DFT results

| crystal | symmetry | method | remark | E_form [eV/atom] |
|---|---|---|---|---|
| orthorhombic ordered InP0.25As0.75 | Pmn2_1, #31 | r2SCAN+D3(BJ)-ATM+SOC | doubtful: it includes the strain energy of another functional's geometry | -0.37 |
| triclinic Ir2RuTi4 | P-1, #2 | r²SCAN | - | -0.85 |